DFT results

We ran ωB97M-V//ωB97X-D3(BJ) on the gas-phase ion-pair formation e⁻ + SeCl → Se⁺ + Cl⁻ + e⁻ (remark: not checked against measurements) and found that its 0 K thermochemical threshold energy is 8.85 eV.
We ran scalar-relativistic CCSD(T) on a pair of neutral Ga and Hg atoms in vacuum (head-on approach along the lowest potential curve found, at the stated c.m. energy) (remark: not checked against measurements) and found that its classical turning point at 1 eV is 2.161 Å, its classical turning point at 3 eV is 1.949 Å, its classical turning point at 10 eV is 1.685 Å, its classical turning point at 30 eV is 1.434 Å, its classical turning point at 100 eV is 1.162 Å and its classical turning point at 300 eV is 0.919 Å.